With r²SCAN+rVV10, we obtain for the band of the rock of CH3 bonded to Si (the highest in wavenumber of 4 such; one mode per cell) at the reacting site after the step O-H* + SiMe3Cl → O-SiMe2Cl* + CH4 on hydroxylated (101) face of α-cristobalite SiO$_2$ with 4.9 OH nm⁻² present as single silanols (slab model with a cell area of 1.6 nm²) (remark: the product may have lower forms) a band composition (share of the assigned motion) of 49 %.

Calculations on the band of the skeletal bend at N bonded to two C and Hf (mixed with the torsion of CH3 bonded to C; skeletal bend at Hf bonded to Ge and three N; the 3rd highest in wavenumber of 3 such; one mode per cell) at the reacting site after the step Ge-H* + Hf(NEtMe)4 → Ge-Hf(NEtMe)3* + HNEtMe on Ge(100)-(2×1), with one H on each dimer atom (1.3 nm² cell) with r²SCAN+rVV10 (remark: the product may have lower forms) yield a band composition (share of the assigned motion) of 37 %.